First-principles data

Formula & Space group & Method & Result \\
\hline
Fr₂KYBr₆ & No. 225 & r2SCAN meta-GGA & ⟨ε∞⟩ 2.783; long-wavelength refractive index n∞ averaged over polarisation directions 1.668; birefringence (ne − no) 0.000 \\
Sr₂CdTeO₆ & No. 225 & MACE-MPA-0 (machine-learned potential) & bulk modulus K 108 GPa \\